compound & space group & system & method & computed Eg^dir [eV] \\
\hline
BaV2O6 & C2/m, no. 12 & - & HISS & 5.226 \\
Fr2Ni3Te4 & Fmmm, no. 69 & - & PBEsol & 0.579 \\
Pb3S2Br2(001) surface & C2/m, no. 12 & slab thickness = 7.6 Å & HSE06 & 2.439 \\
ZrS2 & P21/m, no. 11 & - & EV93 & 1.543 \\
ordered Hg0.5Zn0.5S & - & (100) slab, approximately 10 Å thick, indexed in the ordered unit cell, with Te on the outermost S sites & HSE06 & 2.198 \\
MgCdZnSe3 & Imm2 & - & PBEsol+D3 & 1.152 \\
Fr3IrF6 & Fm-3m, no. 225 & - & BEEF-vdW & 2.395 \\
YFBr2 & P63/mmc, no. 194 & nanosheet, 2 layers thick & HSE12s & 5.295 \\
In2ZrCl6(001) surface & C2/m, no. 12 & slab thickness = 5.7 Å & HSE06 & 3.662 \\
ScAgF4(010) surface & P21/c, no. 14 & slab thickness = 10.3 Å & PBEsol & 2.473 \\
Be2HgZn3S6 & C2, no. 5 & - & PBEsol & 2.020 \\
PdSnSe4 & P2/m, no. 10 & nanosheet, 3 layers thick & LDA & 0.510 \\
MgY2HfO6(010) surface & P21/c, no. 14 & slab thickness = 5.7 Å & HSE06 & 4.451 \\
YSeO3F(010) surface & P21/m, no. 11 & slab thickness = 14.0 Å & rev-vdW-DF2 & 4.019 \\
NaSnF2Br & P21/m & - & MS0 & 3.590 \\
BeCd2SeTe2(010) surface & Imm2, no. 44 & slab thickness = 4.3 Å & HSE06 & 2.428 \\